1. BaISbSr in No. 160: SevenNet-0 (machine-learned potential) average volume per atom 43.5 Å³ per atom
2. Cd3S5Se3Zn5 in No. 8, neutral Cu interstitial, 32-atom supercell: hybrid DFT (HSE06) theoretical widest DOS gap near the Fermi level EF 1.822 eV, theoretical HOMO-LUMO energy gap ΔEHL 0.000 eV
3. F4NiSr, film, in (010) orientation,, thickness t ≈ 7 Å (ordered-cell indices), Cl substitution at the outermost F sites: DFT (r2SCAN) magnetic moment per atom 0.33 μB per atom
4. CuIr2Mg3 in No. 65, (100) surface, 4.3 Å thick film: DFT-PBEsol workfunction 3.37 eV